DFT results

Crystal; Space group; Functional; Remark; Result
C6H11BrO2; P21/c; hybrid DFT (HSE06); -; "computed minimum direct band gap 6.54 eV; computed band gap with SOC 6.40 eV"
monoclinic Pu2CdCs3S6; No. 12; hybrid DFT (HSE06); -; computed minimum direct band gap 0.22 eV
monoclinic Ac2SmK3Te6; No. 12; hybrid DFT (HSE06); 4f levels left out; "computed minimum direct band gap 2.42 eV; computed band gap with SOC 2.00 eV; computed smallest direct gap including spin–orbit coupling (SOC) 2.15 eV"
triclinic MnLaGeO5; No. 2; hybrid DFT (HSE06); -; computed minimum direct band gap 3.02 eV
monoclinic PbK2Cl8; No. 12; hybrid DFT (HSE06); -; "computed minimum direct band gap 2.80 eV; computed band gap with SOC 2.82 eV; computed smallest direct gap including spin–orbit coupling (SOC) 2.82 eV"
triclinic C11H12N4O7S; No. 1; hybrid DFT (HSE06); -; "computed minimum direct band gap 2.61 eV; computed band gap with SOC 2.57 eV"
Fr2InBr5; I4mm; r2SCAN+rVV10; -; "computed minimum direct band gap 2.96 eV; computed band gap with SOC 2.91 eV; computed smallest direct gap including spin–orbit coupling (SOC) 2.91 eV"
MnNbOF5·4H2O; P21; hybrid DFT (HSE06); -; computed minimum direct band gap 3.57 eV
tetragonal GaMg2AgTe4; No. 121; r2SCAN+rVV10; -; "computed minimum direct band gap 1.75 eV; computed band gap with SOC 1.55 eV"
tetragonal Ca3CoSe4O12; No. 88; hybrid DFT (HSE06); -; computed minimum direct band gap 4.74 eV
orthorhombic AmRb5O4; No. 59; hybrid DFT (HSE06); -; computed minimum direct band gap 1.81 eV
rhombohedral URbTeSe; No. 160; hybrid DFT (HSE06); -; computed minimum direct band gap 1.08 eV